{"formula": "Ge3As2P", "sg": "#12", "case": "2D form, 1-layer-thick film", "xc": "PBEsol+D3(BJ)", "electron affinity [eV]": 3.74}
{"formula": "Mo2RuTe4 (molybdenum ruthenium telluride)", "sg": "#2", "case": "(001) facet, 14.1 Å thick layer", "xc": "GGA-PBEsol", "electron affinity [eV]": 4.68}
{"formula": "Cd2ZnSe3 (cadmium zinc selenide)", "sg": "#44", "case": "(010) facet, 6.3 Å thick layer", "xc": "DFT-LDA", "electron affinity [eV]": 4.23}
{"formula": "Sn2GeSi (010)", "sg": "#40", "case": "H-passivated thin film, t = 12.1 Å", "xc": "HSE", "electron affinity [eV]": 3.94}
{"formula": "HgMgTe2", "sg": "R3m", "case": "(11-20) surface, 4.6 Å film", "xc": "WC", "electron affinity [eV]": 3.31}
{"formula": "MgBe2P2 (magnesium beryllium phosphide)", "sg": "#164", "case": "(10-11) facet, 14.0 Å thick layer", "xc": "SOGGA", "electron affinity [eV]": 3.36}
{"formula": "MgZnSi2O6 (001)", "sg": "#15", "case": "7.4 Å thick layer", "xc": "HSE", "electron affinity [eV]": 3.03}
{"formula": "CoO8Cl2", "sg": "R-3", "case": "sheet, 1 layer", "xc": "HSE", "electron affinity [eV]": 4.38}
{"formula": "Rb5Cl4I (100)", "sg": "#12", "case": "6.8 Å thick layer", "xc": "GGA-PBEsol", "electron affinity [eV]": 1.74}
{"formula": "SiAsS", "case": "neutral As-on-S antisite in a sheet, 36-atom cell", "xc": "HSE", "remark": "doubtful", "electron affinity [eV]": 4.65}
{"formula": "Na3LiWO5 (sodium lithium tungsten oxide)", "sg": "#2", "case": "(110) facet, 8.7 Å thick layer", "xc": "r2SCAN+D3(BJ)", "electron affinity [eV]": 1.35}
{"formula": "Ge2SSe", "sg": "Pmc21", "case": "sheet, 3 layers", "xc": "DFT-LDA", "remark": "doubtful", "electron affinity [eV]": 3.65}
{"formula": "KRhTe2 (potassium rhodium telluride)", "sg": "#160", "case": "(11-20) facet, 8.2 Å thick layer", "xc": "r²SCAN", "electron affinity [eV]": 3.31}
{"formula": "LaNbO4 (lanthanum niobium oxide)", "sg": "#36", "case": "(010) facet, 14.6 Å thick layer", "xc": "r2SCAN+D3(BJ)", "electron affinity [eV]": 3.27}
{"formula": "Cu2CrSe4 (copper chromium selenide)", "case": "2D form", "xc": "r2SCAN+rVV10", "electron affinity [eV]": 4.83}
{"formula": "ZrSnO4 (zirconium tin oxide)", "sg": "#119", "case": "(100) facet, 4.0 Å thick layer", "xc": "DFT-LDA", "electron affinity [eV]": 5.11}
{"formula": "BaAg2SiSe2Te2 (100)", "sg": "#5", "case": "7.3 Å thick layer", "xc": "vdW-DF-cx", "electron affinity [eV]": 3.36}
{"formula": "K5AuCl4 (potassium gold chloride)", "sg": "#12", "case": "(110) facet, 12.6 Å thick layer", "xc": "HSE12s+SOC", "electron affinity [eV]": 1.53}
{"formula": "InGa2P2Sb (010)", "sg": "#8", "case": "4.1 Å thick layer", "xc": "GGA-PBEsol", "electron affinity [eV]": 3.69}
{"formula": "AgNO3 (001)", "sg": "#18", "case": "5.1 Å thick layer", "xc": "HSEsol", "electron affinity [eV]": 3.67}
{"formula": "HfTi2GeO8 (001)", "sg": "#71", "case": "9.8 Å thick layer", "xc": "BEEF-vdW", "electron affinity [eV]": 5.74}
{"formula": "B2NP (110)", "sg": "#26", "case": "12.5 Å thick layer", "xc": "WC", "electron affinity [eV]": 4.16}
{"formula": "Hg3STe2", "sg": "Imm2", "case": "(100) surface, 11.2 Å film", "xc": "GGA-PBEsol", "electron affinity [eV]": 4.59}
{"formula": "Sc2Ge2Te5 (010)", "sg": "#8", "case": "5.8 Å thick layer", "xc": "GGA-PBEsol", "electron affinity [eV]": 3.80}
{"formula": "RbAuCdS2 (rubidium gold cadmium sulfide)", "sg": "#54", "case": "(001) facet, 3.5 Å thick layer", "xc": "HSE", "electron affinity [eV]": 2.86}
{"formula": "Cu2SiSe3 (100)", "sg": "#36", "case": "5.7 Å thick layer", "xc": "r²SCAN", "electron affinity [eV]": 3.82}
{"formula": "CsBeF3 (cesium beryllium fluoride)", "sg": "#19", "case": "(001) facet, 12.9 Å thick layer", "xc": "GGA-PBEsol", "electron affinity [eV]": 0.69}
{"formula": "NaIrS2 (sodium iridium sulfide)", "sg": "#164", "case": "(11-20) facet, 9.1 Å thick layer", "xc": "r²SCAN", "electron affinity [eV]": 4.16}
{"formula": "GaSiO3", "sg": "P-31m", "case": "(11-20) surface, 4.7 Å film", "xc": "GGA-PBEsol", "remark": "doubtful: the cells may differ in a second way, such as a distortion that only some of them made, so their differences needn't come from the stated change", "electron affinity [eV]": 3.89}
{"formula": "Ga2Al2BAs5", "sg": "R3m", "case": "(11-20) surface, 7.8 Å film", "xc": "HSE", "electron affinity [eV]": 3.99}
{"formula": "cubic Zr2C (001)", "case": "4.7 Å thick layer", "xc": "HSE", "electron affinity [eV]": 3.37}
{"formula": "TiBr2", "sg": "C2/m", "case": "sheet, 4 layers", "xc": "DFT-LDA", "electron affinity [eV]": 4.26}